First-principles data

| Formula | Space group | System | Theory | Remark | Result |
|---|---|---|---|---|---|
| Nb8MnReMo2 | C2/m, monoclinic | - | optPBE-vdW | doubtful: it includes the strain energy of another functional's geometry | formation energy -0.14 eV per atom |
| Ba6Ag5Ga | C2/m, monoclinic | neutral missing barium atom (14-fold site), 24-atom simulation cell, with respect to the elemental phases | vdW-DF3-opt2 | doubtful: it includes the strain energy of another functional's geometry | formation energy 1.30 eV |